r²SCAN predicts that rhombohedral Ba₂GaNbO₆ (R3̄m, #166) has a volume of 14 Å3/atom.
r²SCAN gives monoclinic K₃AmO₄ (P2/c, #13) a valence-band hole effective mass at an angle of 8° to the reciprocal axis c* of 4.0 m_e, a hole effective mass at 8 degrees from the crystallographic a direction of 9.7 m_e and an effective mass of holes in the b direction of 12 m_e.